First-principles data

additional zinc atom in the amorphous In2O3 matrix, Fermi level at mid-gap; r2SCAN+rVV10 on r2SCAN geometries (remark: not checked against measurements; a learned potential made the glass); most stable charge state 2 e
reaction MoHF(g) → MoF(g) + H(g); r2SCAN-D4//ωB97X-D3(BJ) (remark: not checked against measurements); bond dissociation energy at 0 K 2.53 eV
tBuNH2 adsorbed on β-Si3N4(0001) with 6.0 NH2 and 6.0 NH per nm², coverage 0.67 per nm², intact; r2SCAN+rVV10; shortest hydrogen bond (N-H···N, from the adsorbate's H to the acceptor) 2.04 Å
F-covered Al(111) at a coverage of 4.8 F atoms/nm², starting from the clean surface, removal of one surface atom as AlF3(g), 0.83 nm² cell; r2SCAN+rVV10 (remark: not checked against measurements; a rebuilt layer, which a real surface needn't reach; an upper bound); removal energy (at the easiest site found, with any ligands taken from the surface) 1.89 eV
(010) surface of YF3, reaction Y* + F* + HCl(g) → YCl* + HF(g) at a top Y atom (originally bonded to 8 F), 1.66 nm² cell; HSE06-D3(BJ)//r2SCAN+rVV10 (remark: not checked against measurements); reaction energy of the ligand's uptake 0.00 eV
*CF2O → *CF2 + *O over Mo(110); rev-vdW-DF2; O-C distance in the transition state (breaking bond) 1.76 Å; magnitude of the transition state's imaginary frequency (rigid slab) 415 cm-1; net Bader charge on the adsorbate in the transition state -1.24 e; zero-point correction to the forward barrier -0.03 eV
amorphous SiO2 with 4.1 OH per nm², reaction O-H* + Hf(MeCp)2Me(OMe) → O-Hf(MeCp)2(OMe)* + CH4 (Hf(MeCp)2Me(OMe) = methoxo(methyl)bis(methylcyclopentadienyl)hafnium) at a full inhibitor layer of butylphosphonic acid (bound by BuPO3H2 + OH* → PC4H10O3* + H2O; 3.4 per nm²), less one molecule per cell,, 1.45 nm² cell; optB88-vdW//r2SCAN+rVV10 (remark: not checked against measurements; a spectator ligand has slipped on or left its metal; one patch of a glass that a learned potential made; the slab has a lower form); transition-state energy (relative to the separated reactants) 0.02 eV; activation barrier (from the adsorbed state) 1.31 eV; shift of the transition-state energy by the inhibitor (inhibited less uninhibited surface, each at its best site) 1.08 eV; reaction energy (from the separated reactants to the adsorbed products) -1.39 eV; reaction energy (from the separated reactants to the separated products) -1.48 eV
magnesium aluminium oxide spinel in No. 227, Ba-on-Mg substitution; DD-RSH-CAM (remark: a charge may not be stable; the carriers may be the host's own; the host's gap may be too wide); transition level above valence band (+3/+2) 1.16 eV; transition level below conduction band (+3/+2) 8.08 eV
Hf0.5Zr0.5O2:Ga (Pca2₁, 6.25% cation-site substitution, 1.56% of O sites vacant for charge balance), (001) film at +1% biaxial strain, one quasi-random Hf15Zr15Ga2O63 cell, uniform polarization reversal through the tetragonal structure; r2SCAN+rVV10 (remark: the tetragonal structure is distorted); volume per cation site (at the transition state) 33.95 Å³; calculated band gap (at the transition state) 4.0 eV
a-HfO2 (6.7 OH/nm²), reaction O-[C4H12NSi]* + HfI4 → O-HfI3* + [C4H12NSi]I at a full inhibitor layer of bis(dimethylamino)dimethylsilane (bound by SiMe2(NMe2)2 + H* → SiC4H12N* + C2H7N; 1.7 per nm²), less one molecule per cell,, 1.19 nm² cell, gas at 10 Pa; transition-state theory on HSE06-D3(BJ)//r2SCAN+rVV10 (remark: not checked against measurements; one patch of a glass that a learned potential made; with estimated vibrations); log10 of the rate constant of the reaction from the adsorbed state in s⁻¹ (250 °C) -2.7
aqueous conversion of [Ge(C3H4O3)(OH)2(H2O)] (trigonal bipyramidal, singlet, ligand bound by 1 alcohol O and 1 carboxyl O) to [Ge(C3H4O3)(OH)2] (tetrahedral, singlet, ligand bound by 1 alcohol O and 1 carboxyl O), balanced by liquid water; ligand, in any protonation state: L-lactate; r2SCAN-D4/SMD//B3LYP-D4 with no outer waters (remark: not checked against measurements); standard Gibbs energy change at 25 °C 14.3 kJ/mol
(110) face of silicon in which every outermost atom carries one hydrogen atom, reaction Si-H* + MoO2Cl2 → Si-(MoO2Cl2·H)*, 1.25 nm² cell; r2SCAN+rVV10; length of the new H-Mo bond in the product 1.69 Å; length of the new O-Si bond in the product 1.68 Å